DFT results

Q: What does PBEsol ΔSCF on r2SCAN+rVV10 geometries give for a surface Si atom (bonded to 3 O, and to O of the adsorbate; 2.3 Å below the adsorbate-free surface's top heavy atom) beside reacted O3 (turned into CH3O3 (with CH3 from the slab, on Si)) on α-cristobalite SiO2(101) with 4.9 Si-CH3 per nm² (coverage 0.61 per nm²) (remark: its lab check passed, but had no case like this; other products may be lower)?
A: The Si 2p3/2 core ionization energy (relative to the vacuum level of the surface with no adsorbate, calibrated using one experimental peak) is 107.43 eV and the Si 2p3/2 CLS relative to the substrate component is 0.21 eV.

Q: What does HSE06 ΔSCF on r2SCAN+rVV10 geometries give for a surface Si atom (bonded to 3 Si, and to N of the adsorbate; 0.4 Å below the adsorbate-free surface's top heavy atom; one of 2 alike) beside intact adsorbed SiH(NMe2)3 on bare Si(100), with buckled dimers (p(2×2)) (coverage 0.85 per nm²) (remark: its lab check passed, but had no case like this; at best metastable, as a reacted form is lower)?
A: The Si 2p3/2 core ionization energy (relative to the vacuum level of the surface with no adsorbate, calibrated using one experimental peak) is 105.20 eV and the Si 2p3/2 CLS relative to the substrate component is 0.91 eV.

Task: estimate the PBEsol ΔSCF on r2SCAN+rVV10 geometries result for a surface Si atom (bonded to 4 Ni and Si, and to Si of the adsorbate; 0.1 Å above the adsorbate-free surface's top heavy atom) beside reacted SiBr4 (split into Br3Si (on Ni and Si) and Br (on Si)) on pristine NiSi(010) in the Pnma setting with b as the smallest lattice parameter (at a coverage of 0.89/nm²) (remark: its lab check passed, but had no case like this; the thin slab distorts; the surface is metastable, as it has a lower form; other products may be lower).
Answer: binding energy of the Si 2p3/2 photoemission line (zero at the Fermi level, calibrated using one measured line) 99.49 eV and Si 2p3/2 CLS relative to the substrate component -0.27 eV

Q: What does r2SCAN ΔSCF on r2SCAN+rVV10 geometries give for a surface Si atom (bonded to 3 Co and 2 Si, and to Cl and Zr of the adsorbate; 0.1 Å below the adsorbate-free surface's top heavy atom; one of 2 alike) beside reacted ZrCl4 (split into Cl3Zr (on Co and Si) and Cl (on Co and Si)) on adsorbate-free (111) surface of CoSi2 with Si/Co/Si as its top three atomic layers (at a coverage of 0.91/nm²) (remark: its lab check passed, but had no case like this; other products may be lower)?
A: The binding energy of the Si 2p3/2 photoemission line (zero at the Fermi level, calibrated using one measured line) is 99.50 eV, the Si 2p3/2 CLS relative to the substrate component is 0.11 eV, the initial-state contribution to the substrate-referenced silicon 2p3/2 binding-energy shift is 0.16 eV and the relaxation contribution to the Si 2p3/2 chemical shift with respect to the substrate peak is -0.05 eV.